DFT results

Ba2P2S6 (space group No. 14), electrons in the conduction band by r2SCAN + SOC → maximum PF/τ at room temperature 17 ×10¹⁰ W/(m K² s), maximum PF/τ at 600 K 24 ×10¹⁰ W/(m K² s), maximum PF/τ at 900 K 27 ×10¹⁰ W/(m K² s)
Sr3AlO4F (space group No. 140), electrons in the conduction band by r2SCAN + SOC → maximum PF/τ at room temperature with a Seebeck coefficient of at least 100 μV/K in magnitude 2.7 ×10¹⁰ W/(m K² s), maximum PF/τ at 600 K with a Seebeck coefficient of at least 100 μV/K in magnitude 7.2 ×10¹⁰ W/(m K² s), maximum PF/τ at 900 K with a Seebeck coefficient of at least 100 μV/K in magnitude 14 ×10¹⁰ W/(m K² s)
perovskite LiNiH3, electrons in the conduction band by r2SCAN + SOC (remark: The undoped crystal's own electrons and holes change the coefficient by 10 μV/K or more up to 10²¹ per cm³ at 300 K, up to 10²¹ at 600 K and up to 10²¹ at 900 K, and the second set's often at heavier doping and lower temperature too. Those values hang on the overlap, and on giving electrons and holes the same relaxation time. r2SCAN can close a real gap. HSE06 gives these bands no gap) → maximum PF/τ at room temperature 0.52 ×10¹⁰ W/(m K² s), maximum PF/τ at 600 K 1.1 ×10¹⁰ W/(m K² s), maximum PF/τ at 900 K 2.3 ×10¹⁰ W/(m K² s)
Sr2LaSbO6 (space group No. 14), electrons in the conduction band by HSE06 + SOC → maximum PF/τ at room temperature with a Seebeck coefficient of at least 100 μV/K in magnitude 6.4 ×10¹⁰ W/(m K² s), maximum PF/τ at 600 K with a Seebeck coefficient of at least 100 μV/K in magnitude 29 ×10¹⁰ W/(m K² s)